Calculated properties

Compound	System	Method	Summed atomic spin populations Σρ_spin of the reactant 1 fragment
reactant complex of the gas-phase oxidative addition Rh(EtCp) + SiHCl3 → RhH(SiCl3)(EtCp)	multiplicity = 3	ωB97X-D3(BJ)	1.84
gas-phase transition structure for abstraction by O from Zn(C$_2$H$_5$)$_2$, forming Zn(C$_2$H$_4$)(C$_2$H$_5$) and OH	reaction in the triplet state	ωB97X-D3(BJ)	1.39